DFT results

We ran hybrid DFT (HSE06) on interstitial O near the a-Al₂O₃/a-InGa₃Zn₂O₈ interface (d = 3.6 Å from interface 1 into a-Al₂O₃, first shell: 1 Al / 1 O (charge +1), 4 Al (charge -2)) (remark: one site in one model; a metastable level; this method missed its lab check) and found that its E(-1/-2) − EV, with EV of amorphous Al₂O₃ is 1.73 eV and its EC − Et (-1/-2, a-Al₂O₃) is 3.70 eV. When V_O with added H near the a-Al₂O₃/a-SiO₂ interface (depth in a-Al₂O₃ = 2.6 Å, relative to interface 1) is calculated with HISS (remark: one site in one model; a metastable level in HSE06; the passivant doesn't stay bonded at the defect; the same calculation in HSE06 missed its lab check), the E(+2/+1) − EV, with EV of amorphous Al₂O₃ is 1.40 eV. When oxygen on the arsenic site near the Al₂O₃/In₀.₅Ga₀.₅As(001) interface (As-terminated In₀.₅Ga₀.₅As) (9.4 Å into the In0.5Ga0.5As from interface 2, the lower As-terminated (001) face of In0.5Ga0.5As against Al2O3, at a site bonded to 2 Ga + 2 In) is calculated with hybrid DFT (HSE06) (remark: one site in one model; one charge is only metastable; this method missed its lab check), the E(+1/-1) − EV, with EV of amorphous Al₂O₃ is 4.31 eV, the EC − Et (+1/-1, a-Al₂O₃) is 1.13 eV, the Et − Ev (0/-1), In₀.₅Ga₀.₅As is 0.58 eV, the trap level (0/-1) below EC of In₀.₅Ga₀.₅As is -0.06 eV, the E(0/-1) − EV, with EV of amorphous Al₂O₃ is 4.17 eV and the EC − Et (0/-1, a-Al₂O₃) is 1.27 eV. We ran hybrid DFT (HSE06) on Hf_Al near the a-HfO₂/a-Al₂O₃ interface (z = 0.4 Å into a-Al₂O₃ (z = 0 at interface 1), bonding neighbors: 5 O) (remark: one site in one model; not converged with the cell's size; this method missed its lab check) and found that its E(0/-1) − EV, with EV of amorphous Al₂O₃ is 4.64 eV and its EC − Et (0/-1, a-Al₂O₃) is 0.80 eV.